Simulation summary

At the DFT-PBE level, NaLiNb2O6 (R3) (+0.75% shear strain between [0001] and [1-100]) shows a CBM effective mass of 1.25 mₑ.
At the DFT-PBE level, monoclinic LiYO2 (P21/c) shows a CBM effective mass of 0.48 mₑ.
According to DFT-PBE, Pb2HfSnO6 (Pmm2) has a CBM effective mass of 0.43 mₑ.
At the DFT-r2SCAN level, Ga2AlPAs2 (P3m1) (+0.75% biaxial strain in the (11-20) plane) shows a CBM effective mass of 0.09 mₑ.
According to DFT-PBEsol, K3NaCr2O8 (P-3m1) (remark: doubtful) has a CBM effective mass of 4.88 mₑ.
At the DFT (LDA) level, ScGa2Al2N5 (R3m) (at 5 GPa) shows a CBM effective mass of 1.46 mₑ.
According to DFT-PBE, monoclinic ruthenium tetraphosphide (remark: doubtful) has a CBM effective mass of 0.60 mₑ.
At the DFT-PBEsol level, Ga5AlP6 (P3m1) (-1% uniaxial strain along [1-100]) shows a CBM effective mass of 0.31 mₑ.
According to PBE+D3(BJ), In4AlGaSe3S3 (Cm) has a CBM effective mass of 0.25 mₑ.
At the optB88-vdW level, GeSi9 (I-4m2) shows a CBM effective mass of 0.27 mₑ.
According to DFT (LDA), YScAlN3 (Cm) (+2% uniaxial strain along [010]) (remark: doubtful: the gap is so narrow that the bands may be inverted) has a CBM effective mass of 0.28 mₑ.
At the rSCAN level, Pt3ZnO6 (Cmmm) shows a CBM effective mass of 1.65 mₑ.
According to DFT (LDA), LiNbO3 (C2/m) (-2.25% biaxial strain in the (010) plane, other dimensions held) has a CBM effective mass of 1.37 mₑ.
According to DFT (LDA), Na2ZnSnO4 (P-1) has a CBM effective mass of 0.30 mₑ.
According to DFT-PBEsol, GaAl3N4 (Cm) has a CBM effective mass of 0.27 mₑ.
At the DFT (LDA) level, InAl3N4 (Cm) shows a CBM effective mass of 0.25 mₑ.
According to vdW-DF2, SiO2 (silicon dioxide) (Pna21) (+3% biaxial strain in the (001) plane) has a CBM effective mass of 0.57 mₑ. In experiments on SiO2 (amorphous), the electron mass is 0.5 m_e (film, tunnelling effective mass, thermally grown thin oxide, Fowler-Nordheim tunnelling).
According to DFT (LDA), Ba2YInSe5 (Cmc21) (-0.5% biaxial strain in the (001) plane) has a CBM effective mass of 0.20 mₑ.
According to vdW-DF-cx, PbZnSSe (R3m) (on the lattice of CdZnSSe) has a CBM effective mass of 0.40 mₑ.
At the DFT-PBE level, W2Mo2Se7Te (P3m1) (remark: doubtful) shows a CBM effective mass of 0.82 mₑ.
At the DFT (LDA) level, KMgSb (P4/nmm) (-4.5% biaxial strain in the (110) plane, other dimensions held) shows a CBM effective mass of 0.27 mₑ.
At the GFN1-xTB (tight binding) level, W2Se3S (Cm) (-1.5% biaxial strain in the (100) plane) (remark: doubtful) shows a CBM effective mass of 0.59 mₑ.
According to DFT-PBEsol, Y2Se2Te (I-4m2) has a CBM effective mass of 0.21 mₑ.
According to WC, LuTeF (R-3m) (remark: doubtful: the gap is so narrow that the bands may be inverted) has a CBM effective mass of 0.33 mₑ.
According to r2SCAN+rVV10, GeO (germanium(II) oxide) (P4/nmm) has a CBM effective mass of 0.31 mₑ.
At the WC level, Al2BN3 (P3m1) (remark: doubtful) shows a CBM effective mass of 0.56 mₑ.
At the DFT-r2SCAN level, MgGe2ZrO5 (P3m1) (+1.5% biaxial strain in the (0001) plane) (remark: doubtful) shows a CBM effective mass of 0.69 mₑ.
According to DFT-PBE, a two-dimensional crystal of Sc2Sb2SeS2Te3 has a CBM effective mass of 0.44 mₑ.
At the DFT-r2SCAN level, Mg4As2O9 (P-3) shows a CBM effective mass of 0.39 mₑ.
At the DFT-PBE level, pyrite-type CdSe2 (Pa-3) (+2% biaxial strain in the (001) plane, other dimensions held) shows a CBM effective mass of 0.44 mₑ.
According to DFT-PBEsol, BaSrHfTiO6 (P4/nmm) (remark: doubtful) has a CBM effective mass of 0.66 mₑ.
At the rev-vdW-DF2 level, Al3Nb3N8 (Pm) shows a CBM effective mass of 1.08 mₑ.